NbMn [Pm-3m] | vdW-DF | ΔE_f -0.1 eV/atom
In5PAs4 [I-4m2] | SOGGA11 | ΔE_f -0.2 eV/atom
Zn2OS [No. 122] | PBEsol+D3(BJ) (remark: doubtful: it includes the strain energy of another functional's geometry) | ΔE_f -1.1 eV/atom
Ca2NBr [No. 160] | r²SCAN | ΔE_f -1.7 eV/atom
AlNbPt2 [No. 123] | r2SCAN-L | ΔE_f -0.8 eV/atom
Li5GaO4 [No. 10] | SevenNet-l3i5 (machine-learned potential) | ΔE_f -1.8 eV/atom
MgScCoNi3 [No. 160] | LDA (remark: doubtful: it includes the strain energy of another functional's geometry) | ΔE_f -0.4 eV/atom
GaAl3BSb5 [No. 160] | SevenNet-l3i5 (machine-learned potential) | ΔE_f 0.0 eV/atom